{"formula": "cubic CoFe2As", "sg": "F-43m, cubic", "xc": "r2SCAN meta-GGA", "theoretical density [g cm⁻³]": 8.77, "formation energy with respect to competing phases [meV per atom]": 167, "cohesive energy of the solid [eV per atom]": 4.25, "electronic DOS g(EF) [per eV per atom]": 0.34}
{"formula": "cubic FeAgTl2F6", "sg": "Fm-3m, cubic", "xc": "r2SCAN meta-GGA", "theoretical density [g cm⁻³]": 7.05, "formation energy with respect to competing phases [meV per atom]": -19, "cohesive energy of the solid [eV per atom]": 3.80}
{"formula": "tetragonal Pb2KCsF6", "sg": "I-42m, tetragonal", "xc": "r2SCAN meta-GGA", "theoretical density [g cm⁻³]": 5.47, "formation energy with respect to competing phases [meV per atom]": 44, "cohesive energy of the solid [eV per atom]": 3.91}
{"formula": "TiOF", "sg": "P21/c", "xc": "r²SCAN+U", "theoretical density [g cm⁻³]": 4.28, "formation energy with respect to competing phases [meV per atom]": 11, "experimental value": "TiOF (rutile, P42/mnm): density 4.22 g/cm³ (X-ray density, X-ray cell)"}
{"formula": "triclinic NiCs2O3", "sg": "P-1, triclinic", "xc": "r²SCAN+U", "theoretical density [g cm⁻³]": 4.71}
{"formula": "hexagonal GaZnCa", "sg": "P63/mmc, hexagonal", "xc": "r2SCAN meta-GGA", "theoretical density [g cm⁻³]": 4.57, "cohesive energy of the solid [eV per atom]": 2.59, "electronic DOS g(EF) [per eV per atom]": 0.42}
{"formula": "alpha-AlCaF5", "xc": "r2SCAN meta-GGA", "theoretical density [g cm⁻³]": 2.95, "formation energy with respect to competing phases [meV per atom]": 4, "cohesive energy of the solid [eV per atom]": 5.46}
{"formula": "tetragonal ZnCN2", "sg": "I-42d, tetragonal", "xc": "r²SCAN+rVV10", "theoretical density [g cm⁻³]": 3.42, "formation energy with respect to competing phases [meV per atom]": -121, "cohesive energy of the solid [eV per atom]": 4.91}
{"formula": "trigonal VTiCs2F6", "sg": "P-3m1, trigonal", "xc": "r²SCAN+U", "theoretical density [g cm⁻³]": 4.18, "formation energy with respect to competing phases [meV per atom]": 137}
{"formula": "CaZr(BO3)2", "sg": "P63/m", "xc": "r2SCAN meta-GGA", "theoretical density [g cm⁻³]": 3.59, "formation energy with respect to competing phases [meV per atom]": 27, "cohesive energy of the solid [eV per atom]": 6.87}
{"formula": "monoclinic InHgCuI6", "sg": "C2, monoclinic", "xc": "r²SCAN+rVV10", "theoretical density [g cm⁻³]": 4.69, "cohesive energy of the solid [eV per atom]": 2.18}
{"formula": "Ag3Au5Se4", "sg": "P-1", "xc": "r²SCAN+rVV10", "theoretical density [g cm⁻³]": 9.65, "formation energy with respect to competing phases [meV per atom]": 54, "cohesive energy of the solid [eV per atom]": 3.33}
{"formula": "orthorhombic Zn2GeON2", "sg": "Cmc21, orthorhombic", "xc": "r2SCAN meta-GGA", "theoretical density [g cm⁻³]": 5.97, "formation energy with respect to competing phases [meV per atom]": 18, "cohesive energy of the solid [eV per atom]": 3.96}
{"formula": "AlN", "sg": "F-43m", "xc": "r2SCAN meta-GGA", "theoretical density [g cm⁻³]": 3.26, "formation energy with respect to competing phases [meV per atom]": 24, "cohesive energy of the solid [eV per atom]": 5.80, "experimental value": "AlN (P63mc): density 3.25 g/cm³ (ceramic); AlN (wurtzite, P63mc): cohesive energy 5.835 eV per atom"}
{"formula": "MnVF4", "sg": "P21/c", "xc": "r²SCAN+U", "theoretical density [g cm⁻³]": 3.92, "formation energy with respect to competing phases [meV per atom]": 2}
{"formula": "monoclinic Eu4CaN3", "sg": "C2/m, monoclinic", "xc": "r2SCAN meta-GGA", "theoretical density [g cm⁻³]": 6.66, "formation energy with respect to competing phases [meV per atom]": 34, "cohesive energy of the solid [eV per atom]": 4.10, "electronic DOS g(EF) [per eV per atom]": 1.16}